Simulation summary

bare Mo(110), surface Mo atom (bonded to H and 10 Mo, and to C of the adsorbate; level with the adsorbate-free surface's top heavy atom) beside intact adsorbed CoCp2, coverage 0.89 per nm² by RPBE ΔSCF on r2SCAN+rVV10 geometries (remark: its lab check passed, but had no case like this; partly dissociated, with a bond stretched by over 18%) => Mo 3d5/2 binding energy (referenced to the Fermi level, calibrated to one measured line) 227.74 eV, Mo 3d5/2 BE shift from the substrate signal -0.16 eV